Calculated properties

Al2 Ga3 In2 Sb7 (R3m); PBEsol; volume: 30.4 Å³ per atom
ZrInSn2 (P4/mmm); PET-OMAD-S (machine-learned potential); volume: 22.7 Å³ per atom
Ca1 Co2 Ge1 P1 (I4mm); r2SCAN; volume: 14.8 Å³ per atom
La3GdY4Bi4 (C2/m); PBEsol; volume: 29.3 Å³ per atom
Cu1 La2 P2 Pt1 (P$\bar{6}$m2); r2SCAN; volume: 20.9 Å³ per atom
Al1 Ru3 W2 (P4/mmm); MS2; volume: 14.0 Å³ per atom
ordered Si$_{0.5}$Sn$_{0.5}$ (P$\bar{6}$m2), (0001) plane strained biaxially by +1.6%; MACE-MPA-0 (machine-learned potential); volume: 28.3 Å³ per atom
Pt2S3Te (P3m1), -1.5% biaxial strain in the (0001) plane; r2SCAN+D3(BJ); volume: 20.1 Å³ per atom